DFT results

Compound, Space group, Functional, High-frequency dielectric constant ε∞, Index of refraction, Linear birefringence, R (below Eg), Electronic dipole polarizability [Å³ per formula unit]
Sr2FeSbO6, C2/m, HSE, 4.26, 2.06, 0.014, 0.121, 15.5